Computed values

crystal	system	theory	calculated energy band gap [eV]
quaternary Heusler MnCoNiSn	under biaxial strain of +1% in the (001) plane	DFT-LDA	0.00